Calculated properties

Q: What does r2SCAN meta-GGA give for an O atom (bonded to 2 In and 1 Ga; 3.72 Å from the defect) at interstitial H (charge -1; as H on metal; nearest metals In at 1.8 Å, In at 1.9 Å, Zn at 2.6 Å, Ga at 2.8 Å and In at 3.4 Å) in reduced-density amorphous InGaZnO4 (ρ = 5.24 g cm⁻³) (remark: such values missed their lab check; a learned potential made the glass; usually not the lowest form at this charge; includes a lasting rearrangement of the glass)?
A: The ¹⁷O quadrupole coupling C_Q (eQV_zz/h) is 5.37 MHz and the quadrupolar asymmetry is 0.39.